Calculated properties

Calculations on Ba1 Mn1 Si1 (Cmcm, #63) with r²SCAN+rVV10 yield a total magnetic moment per atom of 0.00 μB per atom.
With DFT (r2SCAN), we obtain for Cu9 La2 Mn3 P7 (P-6, #174) a total magnetic moment per atom of 0.23 μB per atom.
Calculations on Cu1 Mn2 O4 (I4_1/amd, #141) with DFT (r2SCAN) yield a total magnetic moment per atom of 0.00 μB per atom.
Calculations on Cr1 Te4 Ti1 (C2/m, #12) with r²SCAN+rVV10 yield a total magnetic moment per atom of 0.44 μB per atom.
With DFT (r2SCAN), we obtain for Ba1 Cu1 O6 Se2 (Pmn2_1, #31) a total magnetic moment per atom of 0.10 μB per atom.
With r²SCAN+rVV10, we obtain for Co2Se (Cmcm) a total magnetic moment per atom of 1.06 μB per atom.
Calculations on Cr1 O4 Sn1 (Cmmm, #65) with DFT (r2SCAN) yield a total magnetic moment per atom of 0.33 μB per atom.
With DFT (r2SCAN), we obtain for PdCrO2 (R-3m) a total magnetic moment per atom of 0.00 μB per atom.
With r²SCAN+U, we obtain for Mn3 O8 P2 (P2_1/c, #14) a total magnetic moment per atom of 0.38 μB per atom.
Calculations on Ca2 O7 Ru2 (Fd-3m, #227) with DFT (r2SCAN) yield a total magnetic moment per atom of 0.00 μB per atom.
Calculations on C1 N2 Y6 (C2/m, #12) with r²SCAN+rVV10 yield a total magnetic moment per atom of 0.00 μB per atom.
Calculations on Gd1 Pt2 Sn1 (P6_3/mmc, #194) with DFT (r2SCAN) yield a total magnetic moment per atom of 1.80 μB per atom.